compound; symmetry; system; theory; result
tetragonal La2AgO4; I4/mmm; (101) facet; DFT-r2SCAN; electron work function 4.74 eV
LiPt2H6; Fm-3m; -; DFT-r2SCAN; computed E_g 0.00 eV